Ir3Ni3Ca2Sr [C2] by DFT-r2SCAN (remark: the magnetic order is undecided) -> maximum local magnetic moment 0.19 μB, magnetization 0.05 T, abs(P(EF)) 6 %, FM stabilisation energy against the most favourable competing order 1.4 meV per magnetic atom
Ga8In9Cu18GdO36 [P-3m1] by DFT-r2SCAN -> electron effective mass in the lightest direction 0.50 m_0, maximum directional electron effective mass 0.53 m_0, interband spacing to the next-higher band at the electron band edge 1.15 eV, smallest splitting between the lowest and next conduction bands near the conduction band minimum 0.91 eV, magnitude of the exchange splitting of the conduction band edge 0.00 eV, smallest principal effective mass of holes 3.87 m_0
SnCuLa3S7 [P63] by DFT-r2SCAN -> magnetization M 0.00 Bohr magnetons per atom
BiNb3 [P4/nmm] by DFT-r2SCAN -> formation energy per atom -0.02 eV atom⁻¹
LiNaSiB3 [R-3m] by r²SCAN+rVV10 -> mean atomic volume 13.0 Å³ per atom
Sm3Sc(HO2)(SeO4)4(OH)3·4H2O [P1], (001) face by r²SCAN+rVV10 -> surface energy 0.27 J/m^2
Ni9Si2As [P4/mmm] by DFT-r2SCAN -> crystallographic density Dx 8.56 g/cm³, energy above the convex hull of competing phases 22 meV/atom, atomisation energy per atom 4.84 eV atom⁻¹, density of states at the Fermi level 0.37 per eV per atom
BeBaGeO4 [Pna21] by DFT-HSE06 -> computed minimum direct band gap 5.66 eV
TlAg2Zn2As3O12 [C2/c], (010) face by DFT-r2SCAN -> IP 5.93 eV
Ti7NiO16 [P-4m2] by DFT-r2SCAN -> formation energy per atom -2.98 eV atom⁻¹
RbScTe2 [P63/mmc] by the study of doping limits (r²SCAN+rVV10, against HSE06's band edges) -> n-type dopability limit below the conduction-band minimum (CBM) -0.63 eV, p-type dopability limit above the valence band edge -0.78 eV
InAsO4 [Cmcm] by DFT-r2SCAN -> crystallographic density Dx 5.35 g/cm³, energy above the convex hull of competing phases 11 meV/atom, atomisation energy per atom 4.33 eV atom⁻¹
AlGaIn2As4 [R3m] by r²SCAN+rVV10 -> magnetization M 0.00 Bohr magnetons per atom
Zn2NiBa3 [Cmcm] by DFT-r2SCAN -> B0 12 GPa
Ti5RbO8 [Pm] by DFT-r2SCAN -> B0 109 GPa
W2ScSr2N6 [I4/mmm] by DFT-r2SCAN -> magnetization M 0.00 Bohr magnetons per atom